DFT results

isolated system of one neutral chlorine atom and one neutral iridium atom, energies in the center-of-mass system, collision at zero impact parameter, lowest state found; scalar-relativistic CCSD(T) (remark: not checked against measurements; lacks spin-orbit coupling, which matters here); r_min at 1 eV: 1.680 Å; r_min at 3 eV: 1.618 Å; r_min at 10 eV: 1.482 Å; r_min at 30 eV: 1.296 Å; r_min at 100 eV: 1.056 Å
isolated system of one neutral aluminum atom and one neutral iodine atom, energies in the center-of-mass system, collision at zero impact parameter, lowest state found; scalar-relativistic CCSD(T) (remark: not checked against measurements); r_min at 3000 eV: 0.3685 Å